Computed values

low-density non-crystalline InGaZnO4 (mass density 4.75 g/cm³), O atom (bonded to 2 In and 1 Ga; 3.48 Å from the defect) at interstitial H (charge -1; as H on metal; nearest metals In at 1.8 Å, Ga at 2.8 Å, In at 3.1 Å, In at 3.1 Å and Zn at 3.2 Å) / DFT-r2SCAN (remark: not checked against measurements; a learned potential made the glass; usually not the lowest form at this charge; without the cell's charged background, about 0.2 eV higher per unit of positive charge; with the core hole its sign may differ) / ΔE_B(O 1s, initial state) with respect to the pristine-film O average -0.64 eV / O 1s BE shift (initial state only, same atom, defective minus pristine) -0.16 eV
amorphous SiO2 surface bearing 4.1 OH groups per nm², bis(ethylcyclopentadienyl)ruthenium adsorbed on a full inhibitor layer of 1,2,4-triazole (bound by triazole + OH* → C2H2N3* + H2O; 3.4 per nm²), 1.45 nm² periodic slab model / optB88-vdW//r2SCAN+rVV10 (remark: not checked against measurements; one patch of a glass that a learned potential made; the slab has a lower form) / ΔE_ads for the molecularly adsorbed state (negative = stable) -1.02 eV